HSE06 gives Ti₃VC₄ [Pm-3m] (remark: doubtful: it includes the strain energy of another functional's geometry) an enthalpy of mixing ΔH_mix from the Fm-3m end members TiC and VC of 5.585 meV/atom.